DD-PBE0 on HSE06 geometries gives the bismuth–vacancy pair (Bi_{Ge}–V_{Ge}) in diamond-cubic Ge (space group Fd-3m) (at the measured lattice, charge -2, spin 1/2, about Cs symmetry, nucleus: Ge with 4 Ge at 2.45 to 2.46 Å, 4.26 Å from the atom with the most spin, mean of 2 alike) (remark: probably depends on the cell's size; sensitive to the k-mesh; the isotropic part lacks core polarization) an a_iso(⁷³Ge) of -3.57 MHz and a ⁷³Ge anisotropic hf coupling A_aniso (A∥ = A_iso + 2A_aniso) of -1.04 MHz.